First-principles data

DFT-LDA run on ordered PbS0.8Se0.2 (R-3m) finished: formation energy = -0.60 eV per atom
r²SCAN run on LaCo2NiCu2 (Cccm) finished: formation energy = -0.07 eV per atom
SCAN run on LuSH (P-6m2) finished: formation energy = -1.69 eV per atom
SOGGA run on TiSiO4 (I41md) finished: formation energy = -2.87 eV per atom